Calculated properties

r²SCAN+rVV10 gives Rb5O2Br [Cmcm] an atomic volume of 31.1 Å3/atom. r2SCAN gives AsC2SZr4 [P-6m2] an average Bader charge of Zr of 1.81 e, an average Bader charge of C of -2.19 e, an average Bader charge of As of -1.44 e and an average Bader charge of S of -1.42 e. r²SCAN+rVV10 predicts that CH5MnO4P [Pnma] has an effective electron mass in the b direction of 0.51 m₀, a conduction-band effective mass along c of 0.52 m₀ and a me*[100] of 0.58 m₀. HSE06 predicts that CoCuO8P2 [P21/m] has a calculated energy gap of 1.37 eV. r²SCAN+rVV10 gives C28H34N4 [P-1] an E_above_hull of 139 meV per atom, an atomization energy per atom of 4.82 eV atom⁻¹ and a mass density of 1.27 g/cc. r2SCAN predicts that HfTaCr4 [F-43m] (remark: metallic, and in good metals electrons carry most of the heat) has a Pugh's ductility index (B/G) of 2.59, a longitudinal speed of sound of 5.60 km/s, a shear sound velocity of 2.83 km/s, a mean acoustic wave velocity of 3.17 km/s, a characteristic Debye temperature Θ of 391 K and a κ_min of 1.1 W m⁻¹ K⁻¹. HSE06 predicts that Ca2NpO6Pb [R3] has a calculated minimum direct energy gap of 3.17 eV. HSE06 predicts that ClMg2O4P [Pna21] has a calculated energy gap of 6.86 eV.